With MACE-MPA-0 (machine-learned potential), we obtain for tetragonal LaPt2Mg2 (space group P4/mmm) a bulk modulus B_0 of 78 GPa.

Calculations on tetragonal Zr3Sc3Ru2Rh4 (space group I4/mmm) with PBEsol yield a ΔE_f of -0.83 eV atom⁻¹.

With MS-B86bl, we obtain for CaCu2As2 (space group I4/mmm) an average DOS within approximately ±0.2 eV of the Fermi level of 0.355 states/eV per atom.

Calculations on tetragonal BeCu2SiS4 (space group I-42m) (+1% biaxial strain in the (100) plane) with r2SCAN yield a cell volume per atom of 16.7 A^3/atom.

Calculations on Ti2VWN2 (space group P4mm) (on the lattice of Ti2TaWN2) with r2SCAN yield a mean nearest-neighbour distance of 1.992 Å and an average nearest-neighbor distance at the 5-coordinate V site of 2.135 Å.

Calculations on monoclinic Rb4HCl2Br (space group P2/m) with PET-OMAD-S (machine-learned potential) yield a cell volume per atom of 34.9 A^3/atom.

With r2SCAN, we obtain for MoWB (space group Cmcm) (on the lattice of NbWB) a calculated band gap E_g of 0.00 eV.

With LDA, we obtain for monoclinic ordered Al0.5In0.5Te (space group Cm) an average DOS within approximately ±0.4 eV of the Fermi level of 0.247 states/eV per atom.

Calculations on hexagonal Ti6PtTe2 (space group P-62m) with r2SCAN yield a ρ_ab (phonon-limited, 300 K) of 175.2 μΩ·cm, a phonon contribution to the c-axis resistivity at 300 K of 26.79 μΩ·cm, a λ of 0.320 and an electronic mean free path at T = 300 K of 3.780 nm.

With r2SCAN, we obtain for stannite-type Cu2CdGeTe4 (at 1 GPa) a (V − V_0)/V_0 of -1.843 %.

With r2SCAN, we obtain for rhombohedral Cs4ZnP2 (space group R-3m) (-1.6% biaxial strain in the (0001) plane) a strain along the (0001) plane normal of 0.674 %.

With SCAN, we obtain for B2 MnPd (space group Pm-3m) (+2.4% biaxial strain in the (001) plane, other dimensions held) (remark: not the ground state) a net spin moment of 2.29 μB per atom.

With PET-MAD-S 1.6 (machine-learned potential), we obtain for tetragonal hafnium(IV) oxide (HfO2) (space group P4_2/nmc) (+5.4% shear strain between [001] and [110]) a wavenumber of the lowest-lying optical phonon at the Brillouin zone centre (negative if imaginary) of 76.14 cm-1.

Calculations on rhombohedral SnGeBi2Se5 (space group R3m) with r²SCAN+rVV10 yield a cell volume per atom of 27.9 A^3/atom.

Calculations on tetragonal CaMo2O4 (space group I4_1/amd) with WC (remark: doubtful: it includes the strain energy of another functional's geometry) yield a ΔE_f of -2.09 eV atom⁻¹.

With AM05, we obtain for tetragonal ScGaAl2N4 (space group P-42m) (-4.5% uniaxial strain along [001]) a calculated min. direct gap of 3.357 eV.

With B1WC, we obtain for cubic beryllium peroxide (BeO2) (space group Pa-3) (+2% biaxial strain in the (001) plane) a calculated min. direct gap of 6.208 eV.

Calculations on monoclinic dimagnesium tricarbide (Mg2C3) (space group C2/m) with PBEsol (remark: without LO-TO splitting) yield a maximum zone-center phonon frequency (no LO-TO splitting) of 1718 cm-1.

With PBEsol, we obtain for rhombohedral PbCd5Te6 (space group R3) a hole conductivity effective mass (directional harmonic mean) of 0.668 m0, a G_H of 7.54 GPa, a VRH-averaged elastic modulus E of 21.10 GPa, a C11 of 49.28 GPa and a C12 of 33.91 GPa.

Calculations on tetragonal Pd4Te (space group P-42_1c) with HSE12 yield a cell volume per atom of 17.0 A^3/atom.

Calculations on trigonal Li2BaCaAs2 (space group P-3m1) with MACE-MPA-0 (machine-learned potential) yield a C44 of 28.77 GPa, a Poisson's ratio (Voigt–Reuss–Hill average) of 0.231, a longitudinal sound velocity v_l (polycrystalline) of 4.395 km s⁻¹, a transverse acoustic velocity v_T in polycrystalline form of 2.599 km s⁻¹ and a Debye temperature from elastic wave velocities of 298.6 K.

With r2SCAN, we obtain for AlSbO4 (space group Cmmm) (remark: without LO-TO splitting) a maximum zone-center phonon frequency (no LO-TO splitting) of 822 cm-1.

Calculations on AgCuAl2 (space group I4/mmm) with HSE06 yield an average DOS within approximately ±0.2 eV of the Fermi level of 0.310 states/eV per atom and a Fermi-surface average of v_F of 9.854 10⁵ m/s.

Calculations on trigonal Cd6S5Se (space group P-3m1) with PBEsol yield a C33 of 125.3 GPa, a C44 of 40.11 GPa, a Poisson's ratio (Voigt–Reuss–Hill average) of 0.307, a longitudinal sound velocity v_l (polycrystalline) of 4.548 km s⁻¹, a transverse acoustic velocity v_T in polycrystalline form of 2.402 km s⁻¹ and a Debye temperature from elastic wave velocities of 294.1 K.

With HSE06, we obtain for tetragonal Ca2SeH2 (space group I4/mmm) a ΔE_f of -1.20 eV atom⁻¹.

Calculations on tetragonal NiAl4Ge (space group P4/mmm) with r2SCAN (remark: without LO-TO splitting) yield a maximum zone-center phonon frequency (no LO-TO splitting) of 372 cm-1.

Calculations on orthorhombic Ir3Cu (space group Pmmm) with r2SCAN yield a calculated band gap E_g of 0.00 eV.

Calculations on orthorhombic InAsS3 (space group Cmc2_1) with DD-r²SCANH+SOC yield a calculated band gap E_g of 1.59 eV.

With PBEsol, we obtain for tetragonal Na2ZnSnTe4 (space group I-4) a cell volume per atom of 34.8 A^3/atom.

With DD-r²SCANH, we obtain for tetragonal AgAlGeS4 (space group I-4) a calculated band gap E_g of 3.97 eV.

With HSE06, we obtain for tetragonal Er2BiN2 (space group I4/mmm) (on the lattice of Er2BiO2) an average DOS within approximately ±0.2 eV of the Fermi level of 0.402 states/eV per atom, a spin polarization around the Fermi energy of -57.77 % and a highest spin moment of any atom of 2.997 μB.

With TM, we obtain for tetragonal LaAu2Si2 (space group I4/mmm) a calculated band gap E_g of 0.00 eV.